Calculated properties

| crystal | space group | case | method | result |
|---|---|---|---|---|
| Ti5NiSnGe | Amm2 | - | PET-OMat-S (machine-learned potential) | lowest zone-center optical phonon frequency (negative if imaginary) -28.47 cm⁻¹ |
| Ba2PbTiO6 | Fm-3m | - | DFT (LDA) | computed direct gap E_g,dir 1.923 eV |
| La3CoPbO8 | Cmcm | - | PBE+U | formation enthalpy -2.78 eV atom⁻¹ |
| GaAl6NAs6 | Cm | - | GFN1-xTB (tight binding) | modulus of rigidity (Hill average) 29.47 GPa; modulus of elasticity (Hill average) 76.99 GPa; Poisson's ratio (Voigt–Reuss–Hill average) 0.306; v_L (polycrystal) 5.074 km s⁻¹; polycrystalline transverse sound velocity 2.683 km s⁻¹; Debye temperature from elastic constants 328.2 K |
| InZnAlO4 | R3m | - | PET-MAD-S 1.6 (machine-learned potential) | mean atomic volume 11.9 Å3/atom |
| SiGe | I-4m2 | +3% axial strain in the [110] direction | WC | energy relative to the unstrained structure 6.516 meV per atom; uniaxial stress σ (positive in tension) 3.320 GPa |
| PtSnS4 | - | sheet | AM05 | ionization potential (IP) 6.04 eV |
| K2Zn6O7 | P42/mnm | -2.4% biaxial strain in the (001) plane, other dimensions held | DFT-r2SCAN | mean NN distance 2.017 Å; min. Zn–1NN distance 1.853 Å; longest Zn bond length in the first coordination shell 1.993 Å |
| RbGa3 | I-4m2 | +2.4% (100) biaxial strain, out-of-plane dimension fixed | DFT-PBE | energy relative to the unstrained structure 5.811 meV per atom; average in-plane stress (tensile positive) 1.460 GPa |
| MoSeTe | - | sheet | DFT-PBE | CBM depth below vacuum 3.90 eV |
| anti-Ruddlesden-Popper Sr4P2O | - | biaxially strained by +3% in the (001) plane | PBE+D3 | directional harmonic mean hole mass ⟨1/m_h*⟩⁻¹ 0.487 m₀; energy relative to the unstrained structure 15.99 meV per atom; average in-plane stress (tensile positive) 3.024 GPa |
| GdYO3 | P3m1 | - | MACE-MPA-0 (machine-learned potential) | mean atomic volume 14.1 Å3/atom |